| Crystal | Space group | Method | Remark | Result |
|---|---|---|---|---|
| Ta₄Rh₅Zn | P4/mmm | r²SCAN | - | interband imaginary permittivity ε″ at 0.5 eV 61; interband imaginary permittivity ε″ at 0.75 eV 31; interband imaginary permittivity ε″ at 1 eV 21; interband imaginary permittivity ε″ at 1.25 eV 17; interband imaginary permittivity ε″ at 1.5 eV 18; interband imaginary permittivity ε″ at 2 eV 26 |
| Pd₂NiGa | Fmmm | r²SCAN | metallic, and in good metals electrons carry most of the heat | B/G ratio 3.15; longitudinal sound velocity 4.90 km/s; v_t 2.31 km/s; Debye velocity 2.60 km/s; Debye temperature (Θ_D) 325 K; minimum phonon thermal conductivity 0.93 W/(m·K) |
| CaAgP | Pnma | r²SCAN | - | calculated smallest direct gap 0.60 eV |
| C₈H₇O₂RbTe | P2₁/c | r2SCAN+rVV10 shifted to the HSE06 gap | - | refractive index n (λ → ∞) 1.90; high-frequency relative permittivity 3.60; 589 nm refractive index 2.01; long-wavelength birefringence 0.297; optical anisotropy Δn (589 nm) 0.409; photon energy at which the direct absorption coefficient reaches 1 μm⁻¹ 2.75 eV |